Computed values

formula; space group; system; theory; remark; workfunction [eV]
(11-20) InVTiC surface; P6_3mc; 7.6 Å film; hybrid DFT (HSE06); -; 3.5
MnFe3CoNi; P4mm; (110) surface, 5.2 Å film; HSEsol; doubtful; 4.7
(010) Fe9Ge surface; C2/m; 4.0 Å film; HSE12s; -; 4.5
(10-10) Al3NiTi2 surface; P6_3/mmc; 4.4 Å film; HSE12s; doubtful; 4.2
(100) PdTa5 surface; Cmmm; 9.2 Å film; r²SCAN-L; -; 4.5
(111) AuCu3-type Pd3Y surface; -; 4.7 Å film; DFT (r2SCAN); doubtful; 3.9
(001) RuAsSe surface; P2_1/c; 8.5 Å film; TASK; doubtful; 4.7
(100) FeCrV surface; P4/nmm; 5.7 Å film; DFT (PBEsol); doubtful; 4.0